Computed values

α-quartz SiO₂ (space group P3₂21), fluorine interstitial, charge 0, spin 1/2, about C1 symmetry, nucleus: O with 2 Si at 1.60 to 1.62 Å, 2.57 Å from the atom with the most spin by r2SCAN on HSE06 geometries (remark: in a test radical the isotropic part was over 25% off the all-electron value) => isotropic ¹⁷O HFCC -13.9 MHz, anisotropic part b of the ¹⁷O hyperfine interaction (A∥ = a_iso + 2b) -7.84 MHz